Computed values

When Pb6SeS5 (C2/m) is calculated with r2SCAN+rVV10 shifted to the HSE06 gap, the refractive index (589 nm, 24° from c) is 4.63, the nb(589 nm) is 4.63 and the n(589 nm) at 43° from the a axis is 4.64.

When Na2SnSe3 (P21/c) is calculated with r2SCAN+rVV10 shifted to the HSE06 gap, the principal refractive index at 589 nm (axis nearly normal to the ab plane) is 2.49, the n(589 nm) at 4° from the a axis is 2.60 and the nb(589 nm) is 2.61.

We ran r2SCAN shifted to the HSE06 gap on Na2Pb(BO3)2 (R-3) and found that its real part of the refractive index at 589 nm with the electric field perpendicular to c is 1.91 and its RI at 589 nm (along c) is 1.79.

We ran r2SCAN shifted to the HSE06 gap on AgBi2F8 (C2/m) and found that its refractive index (589 nm, 24° from c) is 1.88, its nb(589 nm) is 2.24 and its n(589 nm) at 42° from the a axis is 2.39.

When HfP2S8 (P-4n2) is calculated with r2SCAN+rVV10 shifted to the HSE06 gap, the real part of the refractive index at 589 nm with the electric field perpendicular to c is 2.48 and the RI at 589 nm (along c) is 2.33.

When Rb3Pa3UN8 (R-3m) is calculated with r2SCAN shifted to the HSE06 gap with spin–orbit coupling, the real part of the refractive index at 589 nm with the electric field perpendicular to c is 2.59 and the RI at 589 nm (along c) is 2.09.

We ran r2SCAN shifted to the HSE06 gap on PbTmCuSe3 (Pnma) and found that its a-axis refractive index at 589 nm is 3.49, its nb(589 nm) is 3.67 and its RI at 589 nm (along c) is 3.47.

We ran r2SCAN shifted to the HSE06 gap with spin–orbit coupling on KPaO2Se (P4mm) and found that its real part of the refractive index at 589 nm with the electric field perpendicular to c is 2.10 and its RI at 589 nm (along c) is 2.57.

When Zn4NiSe5 (P1) is calculated with r2SCAN shifted to the HSE06 gap, the refractive index (589 nm, 33° from c) is 2.74, the principal refractive index at 589 nm (21° from b) is 2.82 and the n(589 nm) at 33° from the a axis is 3.13.

When K3PaV2O8 (C2/m) is calculated with r2SCAN shifted to the HSE06 gap, the n(589 nm) at 30° from the a axis is 1.99, the nb(589 nm) is 2.00 and the refractive index (589 nm, 33° from c) is 2.01.

When NaGa2PaBr8 (P2/m) is calculated with r2SCAN+rVV10 shifted to the HSE06 gap, the nb(589 nm) is 2.11, the n(589 nm) at 28° from the a axis is 2.30 and the refractive index (589 nm, 30° from c) is 2.70.

We ran r2SCAN+rVV10 shifted to the HSE06 gap on ZnMnTeSe (R3m) and found that its real part of the refractive index at 589 nm with the electric field perpendicular to c is 2.77 and its RI at 589 nm (along c) is 2.74.

When C4H9Br2NO2Pb2 (P-1) is calculated with r2SCAN+rVV10 shifted to the HSE06 gap, the refractive index (589 nm, nearly ⊥ bc plane) is 1.94, the principal refractive index at 589 nm (13° from b) is 1.99 and the refractive index (589 nm, 15° from c) is 2.04.

When tetragonal RbCrF3 perovskite is calculated with r2SCAN+U shifted to the HSE06 gap, the real part of the refractive index at 589 nm with the electric field perpendicular to c is 1.60 and the RI at 589 nm (along c) is 1.51.

We ran r2SCAN shifted to the HSE06 gap with spin–orbit coupling on Ca4BiNTe (Cmcm) and found that its a-axis refractive index at 589 nm is 3.24, its nb(589 nm) is 3.17 and its RI at 589 nm (along c) is 3.17.

When SrLaNiTaO6 (Cm) is calculated with r2SCAN+U shifted to the HSE06 gap, the RI at 589 nm (along c) is 2.13, the nb(589 nm) is 2.15 and the refractive index along a* (λ = 589 nm) is 2.18.

When Ca3UO6 (P21/c) is calculated with r2SCAN shifted to the HSE06 gap, the refractive index (589 nm, 16° from c) is 1.95, the nb(589 nm) is 1.96 and the n(589 nm) at 18° from the a axis is 1.98.

When Na3Sn2ClF6 (R-3c) is calculated with r2SCAN shifted to the HSE06 gap, the real part of the refractive index at 589 nm with the electric field perpendicular to c is 1.83 and the RI at 589 nm (along c) is 1.64.

When ScInSnI6 (P312) is calculated with r2SCAN+rVV10 shifted to the HSE06 gap, the real part of the refractive index at 589 nm with the electric field perpendicular to c is 2.75 and the RI at 589 nm (along c) is 2.58.

When RbMgTiF6 (Imma) is calculated with r2SCAN+U shifted to the HSE06 gap, the a-axis refractive index at 589 nm is 1.45, the nb(589 nm) is 1.43 and the RI at 589 nm (along c) is 1.44.

When tetragonal Ru2Si3 is calculated with r2SCAN shifted to the HSE06 gap, the real part of the refractive index at 589 nm with the electric field perpendicular to c is 5.32 and the RI at 589 nm (along c) is 5.65.

We ran r2SCAN+rVV10 shifted to the HSE06 gap on Bi2Sn3S6 (C2/m) and found that its refractive index (589 nm, 8° from c) is 3.84, its refractive index (589 nm, nearly ⊥ bc plane) is 4.62 and its nb(589 nm) is 4.84.

We ran r2SCAN shifted to the HSE06 gap on Tm4N2S3 (C2/m) and found that its refractive index (589 nm, 50° from c) is 2.47, its n(589 nm) at 12° from the a axis is 2.53 and its nb(589 nm) is 2.54.

We ran r2SCAN+U shifted to the HSE06 gap on RbMnGaF6 (P312) and found that its real part of the refractive index at 589 nm with the electric field perpendicular to c is 1.41 and its RI at 589 nm (along c) is 1.40.